Simulation summary

Q: What does RPBE//rev-vdW-DF2 give for Mo(CH3C(CH2)(CH3)N)((CH3)3CN)Cl2 adsorbed on Mo(110) precovered with 6.8 N per nm² (lateral cell area: 1.75 nm²) (remark: the same calculation in rev-vdW-DF2 missed its lab check on clean surfaces; the surface itself rearranges; the layer rearranges into a higher form than its reference, and a lower one may exist)?
A: The formation energy w.r.t. Mo(s) + CH4(g) + NH3(g) + HCl(g) + H2(g) is 7.44 eV and the change in adsorption energy relative to the clean surface (positive = weaker binding) is 2.42 eV.